BiLaCaSrO₆ in Pc, No. 7, hole-type charge carriers / r2SCAN + SOC (remark: The holes are so heavy that they may hop rather than move in bands, which the calculation assumes) / Seebeck coefficient at 600 K and a carrier concentration of 1e+18 cm⁻³ 820 μV/K / Seebeck coefficient at 600 K and a carrier concentration of 1e+19 cm⁻³ 622 μV/K / Seebeck coefficient at 600 K and a carrier concentration of 1e+20 cm⁻³ 423 μV/K / Seebeck coefficient at 600 K and a carrier concentration of 1e+21 cm⁻³ 227 μV/K
Fe₂Se₃O₉ in P6₃/m, No. 176 / r2SCAN+U / NN Se–O separation 1.69 Å / NN Fe–O separation 1.93 Å
CoGaB₂O₆ in R-3, No. 148, calculated at 300 K / r2SCAN+U / upper cut-off frequency enclosing 50% of the integrated spectral thermal conductivity κ(ω) for 100 nm grains 151 1/cm / upper cut-off frequency enclosing 90% of the integrated spectral thermal conductivity κ(ω) for 100 nm grains 344 1/cm
copper indium gallium selenide (Cu₂InGaSe₄) in I-4, No. 82 / r2SCAN / E_above_hull 4 meV/atom / cohesive energy (E_coh) 3.46 eV atom⁻¹ / density 5.62 g/cm³
AlNb₃P₆O₂₄ in R3, No. 146 / r2SCAN (remark: without LO-TO splitting) / highest-frequency Γ mode without LO–TO splitting 1325 1/cm
Ba2SiO4 in P21/m, at 300 K / r2SCAN / cubic force at classical thermal amplitudes (% of harmonic) 15 / percentage contribution of four-phonon processes to the scattering of heat-carrying phonons 19 / percent of lattice heat conduction due to interband phonon tunneling 17
rubidium magnesium hydride (Rb₄Mg₃H₁₀) in Cmce, No. 64, calculated at 300 K / r2SCAN / lattice thermal conductivity κ_L in the a direction 2.4 W m-1 K-1 / b-direction phonon thermal conductivity k_ph 1.5 W m-1 K-1 / κ_L,c 1.3 W m-1 K-1
lithium silver germanide (Li₃Ag₂Ge₃) in Pn-3m, No. 224, hole-type charge carriers / r2SCAN + SOC (remark: The undoped crystal's own electrons and holes change the coefficient by 10 μV/K or more up to 10²¹ per cm³ at 300 K, up to 10²¹ at 600 K and up to 10²¹ at 900 K, and the second set's often at heavier doping and lower temperature too. Those values, of which some even have their sign reversed, hang on the overlap, and on giving electrons and holes the same relaxation time. r2SCAN can close a real gap. HSE06 gives these bands no gap) / Seebeck coefficient at 600 K and a carrier concentration of 1e+18 cm⁻³ -19 μV/K / Seebeck coefficient at 600 K and a carrier concentration of 1e+19 cm⁻³ -19 μV/K / Seebeck coefficient at 600 K and a carrier concentration of 1e+20 cm⁻³ -17 μV/K / Seebeck coefficient at 600 K and a carrier concentration of 1e+21 cm⁻³ 8 μV/K